Simulation summary

(101) orthorhombic Pt3Dy2Si5 surface in Ibam, No. 72; DFT-r2SCAN; adsorption energy of whole CH4 in r2SCAN: -0.24 eV
AlWO4 in C2/m, (20-1) surface; DFT-r2SCAN; adsorption energy of whole CH4 in r2SCAN: -0.18 eV
(010) monoclinic NbGdO4 surface in C2/c, No. 15; DFT-r2SCAN; adsorption energy of whole CH4 in r2SCAN: -0.12 eV
(001) monoclinic NbFeO4 surface in C2/m, No. 12; DFT-r2SCAN; adsorption energy of whole CH4 in r2SCAN: -0.08 eV
(0001) rhombohedral Ni2CoSc4 surface in R-3m, No. 166; DFT-r2SCAN; adsorption energy of whole CH4 in r2SCAN: -0.19 eV
(100) cubic La3PbI3 surface in I4132, No. 214; DFT-r2SCAN; adsorption energy of whole CH4 in r2SCAN: -0.20 eV
(11-23) hexagonal Mg9Ge5 surface in P63/m, No. 176; DFT-r2SCAN; adsorption energy of whole CH4 in r2SCAN: -0.09 eV
Mg9Sn5 in P63/m, (10-12) surface; DFT-r2SCAN; adsorption energy of whole CH4 in r2SCAN: -0.09 eV
(110) cubic BiNi6Y12 surface in Im-3, No. 204; DFT-r2SCAN; adsorption energy of whole CH4 in r2SCAN: -0.19 eV
(0001) hexagonal SnGa5Ba5 surface in P-6m2, No. 187; DFT-r2SCAN; adsorption energy of whole CH4 in r2SCAN: -0.12 eV
(20-1) monoclinic CuEr3Ge3 surface in C2/m, No. 12; DFT-r2SCAN; adsorption energy of whole CH4 in r2SCAN: -0.21 eV
(112) tetragonal ordered CdTe0.5Se0.5 surface in P-4m2, No. 115; DFT-r2SCAN; adsorption energy of whole CH4 in r2SCAN: -0.11 eV
NbCoB3 in Cmcm, (010) surface; DFT-r2SCAN; adsorption energy of whole CH4 in r2SCAN: -0.07 eV
β′-MoO3 in P21/c, (001) surface; DFT-r2SCAN; adsorption energy of whole CH4 in r2SCAN: -0.13 eV
(100) B1 HfC surface; DFT-r2SCAN; adsorption energy of whole CH4 in r2SCAN: -0.11 eV
(102) tetragonal GaHg2AgSe4 surface in I-42m, No. 121; DFT-r2SCAN; adsorption energy of whole CH4 in r2SCAN: -0.09 eV
(11-20) rhombohedral NbLiO3 surface in R3c, No. 161; DFT-r2SCAN; adsorption energy of whole CH4 in r2SCAN: -0.17 eV